Formula; Space group; System; Functional; Remark; Result
a-SiO2 surface, OH coverage 4.1 nm⁻²; -; etch step (*O)3Si(OH) + HI(g) → (*O)3SiI + H2O(g) (HI replacing OH), at a site where one Si atom starts bonded to O at 1.59, O at 1.61, O at 1.64, O at 1.65 Å, 1.45 nm² cell; r2SCAN+rVV10; "this method missed its lab check on barriers; a lower path may exist; one patch of a glass that a learned potential made; one site of one small amorphous model; the surface is metastable, as it has a lower form"; "activation barrier (from the adsorbed state) 1.62 eV; transition-state energy (relative to the separated reactants) 1.22 eV; reverse barrier (from the adsorbed products) 1.10 eV"
pristine α-Al2O3(0001); -; "surface Al atom (bonded to 3 O, and to O of the adsorbate; 0.3 Å above the adsorbate-free surface's top heavy atom) beside intact adsorbed H2O2, coverage 0.73 per nm²"; HSE06 ΔSCF on r2SCAN+rVV10 geometries; its calibration, in a metal, may not carry over; core-level Al 2p3/2 binding energy (from the vacuum level of the adsorbate-free surface, calibrated to one measured line) 78.79 eV
amorphous Si3N4 with 4.3 × 10¹⁴ F/cm² and 4.3 × 10¹⁴ NH/cm²; -; "reaction BuSH → SBu* + H* (by S-H scission, opening one of the surface's Si-N bonds; BuSH = butanethiol), 1.16 nm² cell"; rev-vdW-DF2//r2SCAN+rVV10; "not checked against measurements; its edge-sharing tetrahedra may be unusually reactive; one patch of a glass that a learned potential made; the slab has a lower form"; reaction energy (from the separated reactants to the adsorbed products) -0.59 eV
clean (0001) surface of ruthenium; -; "reaction Ru(dmbd)(CO)3 → Ru(dmbd)(CO)2* + CO* (Ru(dmbd)(CO)3 = tricarbonyl(2,3-dimethylbutadiene)ruthenium) at a full inhibitor layer of 3-hexyne (bound by hexyne → C6H9* + ½ H2; 3.2 per nm²), 1.57 nm² cell"; optB88-vdW//r2SCAN+rVV10; not checked against measurements; "transition-state energy (relative to the separated reactants) 1.25 eV; activation barrier (from the adsorbed state) 1.82 eV; reaction energy (from the separated reactants to the adsorbed products) -0.55 eV"
gas-phase DEA reaction TaF5(CO) + e⁻ → TaF4(CO)⁻ + F; -; -; ωB97M-V//ωB97X-D3(BJ); not checked against measurements; thermochemical threshold energy at 0 K 3.77 eV
a-Al2O3-coated a-In3GaZn2O8; -; "O atom (bonded to 1 H at 1.02 Å and 2 In at 2.09 to 2.29 Å; bonded to the added H; 0.9 Å into the amorphous In3GaZn2O8 from the interface) at an O vacancy with added 2 H (charge +4; 2.0 Å into the amorphous In3GaZn2O8 from the interface) in a stack"; HSE06; "one small model of the interface; includes a wider rearrangement of the stack; the passivant doesn't stay bonded at the defect"; intrinsic-atomic-orbital (IAO) charge of O (ground state) -0.73 e
gas-phase reaction HCl + cyclo[NHSiH2NHSiH2] → NH2SiH2NHSiH2Cl; -; "second reactant: a molecular model of a silazane ring of two Si; surface modeled: silicon nitride"; transition-state theory with Eckart tunneling on ωB97M-V//ωB97X-D3(BJ); "not checked against measurements; a structure keeps a stray imaginary mode"; "log10 of the reaction probability per collision (100 °C, high-pressure limit) -7.1; log10 of the reaction probability per collision (200 °C, high-pressure limit) -6.5; log10 of the reaction probability per collision (300 °C, high-pressure limit) -6.1; log10 of the reaction probability per collision (400 °C, high-pressure limit) -5.9"
H-terminated Si(100)-(2×1) with one H per dimer atom; -; reaction Si-H* + BCl3 → Si-BCl2* + HCl (ligand exchange on a hydrogen-ended surface), 1.18 nm² cell; transition-state theory on ωB97M-V//r2SCAN+rVV10; not checked against measurements; "log10 of the rate constant of crossing the barrier in s⁻¹ (from the adsorbed state, 300 °C) -2.6; log10 of the rate constant of crossing the barrier in s⁻¹ (from the adsorbed state, 400 °C) -0.3"
F on O's site in amorphous In-Ga-Zn oxide (In:Ga:Zn = 1:4:1); -; at an O site originally bonded to Ga at 1.80 Å, Ga at 1.81 Å, Ga at 2.03 Å, Fermi level at the conduction band minimum, against ½F2 and ½O2; HSE06 (relaxed in HSE06); "a learned potential made the glass; not checked against measurements; one site in one model; the ion has left its site, so it's more like an interstitial near a neutral vacancy"; formation energy (charge -1) 0.39 eV
a-In-Zn-O (cation ratio In:Zn = 1:5); -; "In atom (bonded to 4 O and 1 H; to 5 O without the defect; 1.98 Å from the defect) at an O vacancy holding one H (charge +1; as H on metal; the missing O was bonded to 1 In and 4 Zn; nearest metals Zn at 1.8 Å, Zn at 2.2 Å, In at 2.2 Å, Zn at 2.6 Å and Zn at 2.7 Å)"; HSE06 on r2SCAN geometries; "such values missed their lab check, which had only other elements; a learned potential made the glass"; quadrupole coupling C_Q of ¹¹⁵In 222 MHz
beta-Ga2O3; No. 12; interstitial boron (B_i); HSE06; this charge state isn't settled; "distance from the B atom to its nearest neighbour, O (charge +3) 1.47 Å; distance from the B atom to its nearest neighbour, O (charge +1) 1.34 Å"
gas-phase DEA channel GaH2(NH2) + e⁻ → GaH2⁻ + NH2; -; -; PBE0-D3(BJ)//ωB97X-D3(BJ); not checked against measurements; thermochemical threshold energy at 0 K 2.74 eV
gas-phase reaction Al(CH3)Cl2 → Al(CH3)Cl + Cl; -; -; a collision-limit estimate on PBE0-D3(BJ) with Lindemann falloff; not checked against measurements; log10 of an upper bound on the rate constant in s⁻¹ (300 °C, in 100 Pa of N2) -26.9
gaseous OPh⁺; -; cation of: phenoxyl radical; ωB97M-V//ωB97X-D3(BJ); -; ground-state spin multiplicity 1
substitutional Y on the N site (Y_N) in freestanding monolayer h-BN; -; -; rev-vdW-DF2; "the same atoms are lower as another defect; the conduction band edge is a weakly bound state; such values missed their lab check"; transition level below conduction band (+1/0) 2.98 eV
B at the coincidence interface between Ir(111) and bilayer graphene; -; one solute atom per 0.83 nm², matched at 13:16 surface cells, rotated by 13.9°, graphene strained by -0.5% and -0.5%; RPBE+D4; "not checked against measurements; an idealized interface, with no sites tried inside the graphene"; segregation energy from an interstitial site in bulk Ir (negative if bound) (most stable site) -1.23 eV
gaseous CF3O; -; name: trifluoromethoxy radical; binary-encounter-Bethe (BEB) theory on Hartree-Fock orbitals with an ωB97M-V threshold; not checked against measurements; "total electron-impact ionization cross section at 15 eV 0.0236 Å²; total electron-impact ionization cross section at 20 eV 0.251 Å²; total electron-impact ionization cross section at 30 eV 1.67 Å²; total electron-impact ionization cross section at 50 eV 3.64 Å²; total electron-impact ionization cross section at 70 eV 4.60 Å²; total electron-impact ionization cross section at 100 eV 5.15 Å²"
gas-phase reaction between AlF3 and CH3 yielding AlF2 and CH3F by abstraction; -; -; ωB97X-D3(BJ); -; "Hirshfeld charge on the Al in the first product 0.60 e; C-F distance (new bond in the second product) 1.39 Å; C-F Mayer bond order (new bond in the second product) 0.86; Hirshfeld charge on the C in the second product -0.01 e"
initially bare GaAs(110), after adsorbing 8.9 Cl per nm²; -; reaction HCl(g) → Cl(surface) + 1/2 H2(g), 1.35 nm² cell; HSE06//r2SCAN+rVV10; "r2SCAN+rVV10 missed its lab check on metals; a rebuilt layer, which a real surface needn't reach"; mean reaction energy (from zero up to this coverage) -0.61 eV
Mo; Im-3m; under a constant hydrostatic tension of 2 GPa, in tension along [100], other stresses relaxed, stress and strain counted from the hydrostatic state; r²SCAN; -; transverse strain (perpendicular to the load and to [010], at 15% tensile strain) -4.1 %
Yb-doped wurtzite AlN with Yb on 8.33% of cation sites; -; stress-free, one quasi-random Al44Yb4N48 cell; LDA; the same calculation in r2SCAN+rVV10 missed its lab check; "optical permittivity perpendicular to c 4.71; optical permittivity along c 4.92"
the gas-phase dissociative ionization e⁻ + MoO2ClI → MoOClI⁺ + O + 2 e⁻; -; -; r2SCAN-D4//ωB97X-D3(BJ); not checked against measurements; thermochemical threshold energy at 0 K 15.01 eV
HCl/AlN(10-10) (1.1 molecules nm⁻² adsorbed on the clean surface); -; reaction HCl(g) → HCl(surface, split or whole), 0.93 nm² cell; RPBE//r2SCAN+rVV10; not checked against measurements; mean reaction energy (from zero up to this coverage) -2.87 eV
a-Ga-Zn-O (cation ratio Ga:Zn = 2:1); -; "Ga atom (neighbours O at 1.90, 1.90, 1.90 and 1.99 Å; nearest metal Zn at 2.85 Å; 1.7 Å from the defect) with the most spin in its sphere at an O vacancy (charge +1; the missing O was bonded to 2 Ga and 1 Zn; nearest metals Zn at 1.6 Å, Ga at 1.7 Å, Ga at 3.1 Å, Ga at 3.3 Å and Ga at 3.3 Å)"; r²SCAN; "not checked against measurements; a learned potential made the glass; this method's Ga and In couplings were 30 to 70% too small in two measured radicals; the isotropic part lacks core polarization; this form is never the stable one in HSE06"; "isotropic ⁶⁹Ga hyperfine coupling 1323 MHz; principal ⁶⁹Ga hyperfine value (smallest in size) 1272 MHz; principal ⁶⁹Ga hyperfine value (middle in size) 1275 MHz; principal ⁶⁹Ga hyperfine value (largest in size) 1423 MHz"